Simulation summary

Q: What does LDA give for Al-site Co in the Σ5 (210)/[001] symmetric tilt GB of RuAl with the CsCl structure (0.84 solute atoms per nm²) (remark: the functionals differ on the solute's moment)?
A: The Co solute magnetic moment is 0.99 μB.